Computed values

r2SCAN with half a core hole gives an O atom (neighbours Ga at 1.86 Å (which has 4 O), In at 2.06 Å (5 O), In at 2.21 Å (6 O)) in InGaZnO4 in the amorphous state (1 eV broadening applied, energies calibrated with the experimental ZnO peak, for defect-free quenched realization 8 after reorganising to a lower-energy structure) (remark: such values missed their lab check; a learned potential made the glass) an E_onset (O K-edge, σ = 0.25 Mb) of 531.29 eV, an intensity-weighted mean energy of the O K-edge absorption (528–548 eV) of 538.89 eV, an O K-edge XAS peak position (1st of 3 peaks) of 533.1 eV, an E_peak (O K-edge XAS, 2nd of 3 peaks) of 538.0 eV and an E_peak (O K-edge absorption, peak 3 of 3) of 546.0 eV. DLPNO-CCSD(T)/CBS//B3LYP-D4 plus ωB97M-V/SMD solvation predicts that the aqueous cleavage of the Si-H bond of Si(OH)3-H by NH2O⁻ (3 further explicit waters, etchant at 1 mol/L, associative path) (remark: this method missed its lab check; in ωB97M-V/SMD it lies below a neighboring minimum, so is no barrier from that side) has a relative Gibbs energy of the third transition state (hydrogen transfer, 25 °C, separated reactants = 0) of 19.8 kJ/mol. r2SCAN-D4//ωB97X-D3(BJ) gives the gas-phase ion-pair formation e⁻ + AsH2(hmds) → AsH(hmds)⁺ + H⁻ + e⁻ (hmds: bis(trimethylsilyl)amido) (remark: not checked against measurements) a 0 K thermochemical limit for the reaction of 8.75 eV. transition-state theory on RPBE//r2SCAN+rVV10 gives the reaction Br* + H* → HBr(g) (recombinative desorption) at facing atoms of two dimer rows (Ge-Br and Sn-H) on Ge(001)-(2×1), bare except at the reaction site (2.56 nm² surface cell) (remark: r2SCAN+rVV10 missed its lab check on barriers) a log10 of the rate constant in s⁻¹ at 300 °C of 6.1, a log10 of the rate constant in s⁻¹ at 400 °C of 7.1 and a log10 of the rate constant in s⁻¹ at 500 °C of 7.9.